Simulation summary

PBEsol predicts that Cu substituting for Ni in MgNiO2 [Pmmm, no. 47] (1 in 8) has a substitution energy of 0.45 eV.
PBEsol predicts that Ga substituting for Cd (site 1 of 5) in Cd5HgS3Se3 [Cm, no. 8] (1 in 15) has a substitution energy of 0.44 eV.
PET-OMAD-S (machine-learned potential) gives As substituting for S (site 1 of 3) in PtTa2S6 [C2/m, no. 12] (1 in 18) (remark: doubtful: it includes the strain energy of another functional's geometry) a substitution energy of 1.60 eV.
HSE06 predicts that Ag substituting for Cu in LaNi4Cu [F-43m, no. 216] (1 in 4) has a substitution energy of -0.02 eV.
r2SCAN gives Pb substituting for Tl in CaTl2O4 [Cmcm, no. 63] (1 in 12) a substitution energy of -0.56 eV.
PET-OMat-S (machine-learned potential) gives B substituting for Si in NaInSi2O6 [C2/c, no. 15] (1 in 8) a substitution energy of 3.52 eV.
HSE06 gives Pd substituting for Pt (next to 6 Mg and 3 Sc) in MgScPt [P31m, no. 157] (1 in 18) a substitution energy of 0.80 eV.
PBEsol predicts that Cu substituting for Zn (site 4 of 4) in Hg3Zn4Te7 [Cm, no. 8] (1 in 12) has a substitution energy of 0.86 eV.
PBEsol predicts that Co substituting for Si (site 6 of 9) in Sn2Si9C [P3m1, no. 156] (1 in 27) has a substitution energy of 1.29 eV.
SOGGA11 predicts that Ag substituting for Mg (9-fold site) in Mg2AuGa2 [C2/m, no. 12] (1 in 12) (remark: doubtful: it includes the strain energy of another functional's geometry) has a substitution energy of 0.93 eV.
optPBE-vdW predicts that P substituting for N (site 1 of 3) in a sheet of CuB2C8N8 (1 in 8) (remark: doubtful: it includes the strain energy of another functional's geometry) has a substitution energy of 1.17 eV.
MACE-MPA-0 (machine-learned potential) predicts that Ti substituting for Y in YCoSi [P4/nmm, no. 129] (1 in 8) has a substitution energy of 0.65 eV.
r2SCAN predicts that As substituting for Ge (next to 2 Ir and 2 Ni) in La2Ni3IrGe4 [Cmm2, no. 35] (1 in 12) has a substitution energy of -0.29 eV.
PBEsol predicts that S substituting for O (next to 1 Mg and 3 Mo) in MgMo2O5 [Cmcm, no. 63] (1 in 30) (remark: doubtful: the cells may differ in a second way, such as a distortion that only some of them made, so their differences needn't come from the stated change) has a substitution energy of 2.78 eV.
r2SCAN+D3(BJ) gives K substituting for Ba (12-fold site) in Ba2Ta2O7 [Cmcm, no. 63] (1 in 8) a substitution energy of 4.81 eV.
PET-OMat-S (machine-learned potential) gives Te substituting for I in Sr4AuN2I [R-3m, no. 166] (1 in 4) a substitution energy of 1.23 eV.